First-principles data

## polar orthorhombic (Pca21) Hf0.5Zr0.5O2 with Ge on 6.25% of the cation sites, (111) film at -1% biaxial strain, one quasi-random Hf15Zr15Ge2O64 cell, uniform polarization reversal with the polar and spacer layers swapping roles
r2SCAN meta-GGA results
remark: the same calculation in r2SCAN+rVV10 missed its lab check; real films switch at far lower fields
ideal coercive field from the steepest point of the switching energy profile, forward: 8.1 MV/cm
intrinsic coercive field from max. dE/dP along the path, backward switching: 8.8 MV/cm

## Pca2₁ Hf$_{0.5}$Zr$_{0.5}$O$_{2}$ with 6.25% Sc on cation sites, compensated by vacancies on 1.56% of O sites, ε = -3% (biaxial), (111) film, Hf$_{15}$Zr$_{15}$Sc$_{2}$O$_{63}$ SQS supercell, uniform P reversal, spacer and polar layers trading places
r2SCAN meta-GGA results
remark: the same calculation in r2SCAN+rVV10 missed its lab check; real films switch at far lower fields
ideal coercive field from the steepest point of the switching energy profile, forward: 9.5 MV/cm
intrinsic coercive field from max. dE/dP along the path, backward switching: 7.1 MV/cm

## wurtzite Al$_{0.75}$Sc$_{0.25}$N with 4.17% Mg on the cation sublattice and 4.17% O on the anion sublattice, fully relaxed, one Al$_{34}$Sc$_{12}$Mg$_{2}$N$_{46}$O$_{2}$ SQS, uniform switching through the layered hexagonal (P6_3/mmc) structure
r²SCAN+rVV10 results
remark: this method missed its lab check; real films switch at far lower fields
ideal coercive field from the steepest point of the switching energy profile, forward: 16.4 MV/cm
intrinsic coercive field from max. dE/dP along the path, backward switching: 15.7 MV/cm

## Pca2₁ ZrO$_{2}$ with 6.25% Sc on cation sites, compensated by vacancies on 1.56% of O sites, (111) thin film, in-plane biaxial strain -3%, one Zr$_{30}$Sc$_{2}$O$_{63}$ quasirandom supercell, homogeneous ferroelectric switching with the path passing through the tetragonal polymorph
r²SCAN+rVV10 results
remark: this method missed its lab check; the path passes a structure below both polar states; real films switch at far lower fields
ideal coercive field from the steepest point of the switching energy profile, forward: 7.3 MV/cm
intrinsic coercive field from max. dE/dP along the path, backward switching: 9.5 MV/cm

## Pca2₁ ZrO$_{2}$ with 12.5% Sc on cation sites, compensated by vacancies on 3.12% of O sites, σ = 0, Zr$_{28}$Sc$_{4}$O$_{62}$ SQS (one configuration), homogeneous P reversal through Pbcm, O anions traversing the metal planes
r2SCAN meta-GGA results
remark: the same calculation in r2SCAN+rVV10 missed its lab check; the polar phase is strongly distorted; real films switch at far lower fields
ideal coercive field from the steepest point of the switching energy profile, forward: 18.2 MV/cm
intrinsic coercive field from max. dE/dP along the path, backward switching: 17.9 MV/cm

## Mg and Hf co-doped wurtzite AlN (25% and 25% of cation sites, respectively), fully relaxed, one Al$_{24}$Mg$_{12}$Hf$_{12}$N$_{48}$ SQS, uniform switching through the layered hexagonal (P6_3/mmc) structure
GGA-PBEsol results
remark: the same calculation in r2SCAN+rVV10 missed its lab check; real films switch at far lower fields
ideal coercive field from the steepest point of the switching energy profile, forward: 4.3 MV/cm
intrinsic coercive field from max. dE/dP along the path, backward switching: 5.0 MV/cm

## wurtzite Al0.75Sc0.25N with La on 16.7% of the cation sites, (0001) film at 0% biaxial strain, one quasi-random Al28Sc12La8N48 cell, uniform polarization reversal through the layered hexagonal structure
r²SCAN+rVV10 results
remark: this method missed its lab check; real films switch at far lower fields
ideal coercive field from the steepest point of the switching energy profile, forward: 26.9 MV/cm
intrinsic coercive field from max. dE/dP along the path, backward switching: 28.7 MV/cm

## Pca2₁ HfO$_{2}$ with 12.5% Yb on cation sites, compensated by vacancies on 3.12% of O sites, stress-free, one Hf$_{28}$Yb$_{4}$O$_{62}$ SQS, homogeneous ferroelectric reversal along the tetragonal-mediated path
r²SCAN+rVV10 results
remark: this method missed its lab check; real films switch at far lower fields
ideal coercive field from the steepest point of the switching energy profile, forward: 9.7 MV/cm
intrinsic coercive field from max. dE/dP along the path, backward switching: 3.5 MV/cm